First-principles data

According to HSE06, the H_i-V_Al complex in theta-Al2O3 (charge +1, spin 3/2, on the Al site with 4 O at a mean 1.77 Å, about Cs symmetry, nucleus: O with 3 Al at 1.80 to 1.94 Å, 3.0 Å from the atom with the most spin, mean of 2 alike) has an integrated p spin density inside the atomic PAW sphere of 0.411 electrons.

At the HSE06 level, Ag_Hf in ordered Hf0.5Zr0.5O2 (No. 7) (polar orthorhombic phase, Hf and Zr in alternate (001) planes, charge +1, spin 1, about C1 symmetry, nucleus: O with 2 Hf at 2.09 to 2.13 Å, 1 O at 2.19 Å and 1 Zr at 2.20 Å, 6.3 Å from the atom with the most spin) (remark: a lower, rearranged state exists) shows an integrated p spin density inside the atomic PAW sphere of 0.306 electrons.

According to HSE06, the Nb_Hf-Al_Hf complex in monoclinic HfO2 (No. 14) (charge +1, spin 1/2, about C1 symmetry, nucleus: O with 1 Al at 1.84 Å and 2 Hf at 2.04 to 2.14 Å, 2.65 Å from the atom with the most spin) (remark: a lower, rearranged state exists) has an integrated p spin density inside the atomic PAW sphere of 0.036 electrons.

At the HSE06 level, Ta on Zr's site next to interstitial O in monoclinic ZrO2 (P21/c) (charge 0, spin 1/2, about C1 symmetry, nucleus: O with 3 Zr at 2.04 to 2.18 Å, 2.56 Å from the atom with the most spin) (remark: this charge is never the stable one) shows an integrated p spin density inside the atomic PAW sphere of 0.024 electrons.